DFT results

1. zinc silicate-IV: DFT-r2SCAN density 4.59 g/cm³, energy above the lowest-energy combination of other phases 45 meV atom⁻¹, atomization energy per atom 4.93 eV per atom [experiment: Zn2SiO4 (willemite, R-3): density 4 g/cm³]
2. Bi1 Ca1 O3 (P21/c): r2SCAN+rVV10 density 6.94 g/cm³, energy above the lowest-energy combination of other phases 18 meV atom⁻¹, atomization energy per atom 4.72 eV per atom